Calculated properties

Within DFT-PBEsol, AuAg2Cl3 [Cmcm] is found to have a formation energy of -0.28 eV per atom. rhombohedral CuAuO2 [#166] (pressurized to 4 GPa) was studied in DFT-PBE, where its lattice constant a equals 3.006 Å, its lattice constant c equals 18.24 Å, its density equals 10.21 g/cm³, its mean distance to the nearest neighbour equals 2.015 Å, its shortest distance from O to its first shell of neighbours equals 2.015 Å and its longest distance from O to its first shell of neighbours equals 2.016 Å. Within DFT (LDA), Fe4Co3Pd [Im-3m] (-1.5% uniaxial strain along [111]) is found to have a volume of 11.2 Å³ per atom. Within PBE0@PBE, rhombohedral yttrium(III) selenide [#166] is found to have a computed smallest direct gap of 3.744 eV. Within MACE-MPA-0 (machine-learned potential), rhombohedral IGZO [#160] (+2% (0001) biaxial strain, out-of-plane dimension fixed) is found to have an energy relative to the unstrained cell of 9.940 meV/atom and a mean in-plane stress, positive in tension of 6.247 GPa. Within PET-MAD-S 1.6 (machine-learned potential), tetragonal RbCsMg2F6 [#123] is found to have a bulk modulus of 74 GPa. orthorhombic InAl5P6 [#25] was studied in PET-MAD-S 1.6 (machine-learned potential), where its elastic Debye temperature equals 469.5 K. Within PBE+U, Gd6Pd13Zn4 [Im-3m] is found to have a volume of 19.2 Å³ per atom. Within EAM (force field), ZrCu [Pm-3m] (+0.75% biaxial strain in the (001) plane) is found to have an energy relative to the unstrained cell of 0.635 meV/atom and a mean in-plane stress, positive in tension of 0.664 GPa. cubic InAlO3 [#221] was studied in vdW-DF-C09 (remark: doubtful), where its density of states within about 0.2 eV of the Fermi level equals 0.267 states/eV per atom. Within PET-OMAD-S (machine-learned potential), zinc blende SiGe [#216] (uniaxial strain ε = +1% along [111]) is found to have an energy relative to the unstrained cell of 1.046 meV/atom and a uniaxial stress, positive in tension of 1.487 GPa. Within r2SCAN+rVV10, orthorhombic TaMoSn2S8 [#25] is found to have a formation energy of -0.57 eV per atom. Within DFT-r2SCAN, rock salt indium antimonide [#225] is found to have a density of states within about 0.2 eV of the Fermi level of 0.610 states/eV per atom and a mean Fermi velocity of 9.670 10⁵ m/s. Within DFT-PBE, orthorhombic AuCuSn2 [#58] (uniaxial strain ε = +2% along [001]) is found to have a lattice constant a of 5.316 Å, a lattice constant b of 7.320 Å, a lattice constant c of 4.480 Å, a density of 9.486 g/cm³, a mean distance to the nearest neighbour of 2.727 Å and a shortest distance from Au to its first shell of neighbours of 2.658 Å. Within DFT-PBEsol, SrCa3F8 [Pm-3m] (+2% uniaxial strain along [111]) is found to have a computed smallest direct gap of 6.952 eV. Within GFN1-xTB (tight binding), orthorhombic AlB7As8 [#44] is found to have a volume of 17.3 Å³ per atom.